Simulation summary

InBPAs (R3m) by PBEsol → formation energy 0.1 eV per atom
AgSe (Cccm) by SCAN (remark: doubtful: it includes the strain energy of another functional's geometry) → formation energy 0.0 eV per atom
BiFe₂LiO₄ (P4/nmm) by PBE+U → formation energy -1.7 eV per atom
Pb11Si (P1) by PBEsol (remark: doubtful: it includes the strain energy of another functional's geometry) → formation energy 0.1 eV per atom
Ge₂AsScO₅ (P3m1) by SCAN (remark: doubtful: it includes the strain energy of another functional's geometry) → formation energy -1.6 eV per atom
ordered Sn₀.₁₂₅Ge₀.₈₇₅ (Pmm2) by AM05 → formation energy 0.0 eV per atom
Ge₂CO₆ (C222) by LDA → formation energy -1.5 eV per atom
HfZrSn2O8 (P2) by PBEsol → formation energy -2.7 eV per atom
HfAl₂BaO₆ (R32) by vdW-DF-C09 (remark: doubtful: it includes the strain energy of another functional's geometry) → formation energy -3.3 eV per atom
BiHg₂Br (R3̄m) by PBE+D3(BJ) → formation energy -0.1 eV per atom
Ag2P2Te3S3 (Cm) by PET-OMat-S+D3(BJ) (machine-learned potential) → formation energy 0.0 eV per atom
Pd₂YSb₂ (P4/nmm) by r²SCAN → formation energy -0.8 eV per atom